DFT results

MACE-MPA-0 (machine-learned potential) run on cubic ZrCo5 in No. 216 finished: formation energy from the elements = -0.12 eV/atom
DFT (PBEsol) run on Fe2Co3 in I4/mmm finished: net magnetization = 2.07 μB/atom